rev-vdW-DF2 gives Nb on W's site in free-standing monolayer WS2 (2H) under 2% biaxial tension (remark: such values missed their lab check) a (+/0) defect level above the top of the valence band of -0.28 eV, a donor ionization energy (+/0) of 1.73 eV, an absolute (+1/0) transition level (vacuum level = 0) of -6.15 eV, an acceptor ionization energy (0/−) of 0.49 eV, a (0/−) defect level below the bottom of the conduction band of 0.96 eV and an absolute (0/-1) transition level (vacuum level = 0) of -5.37 eV.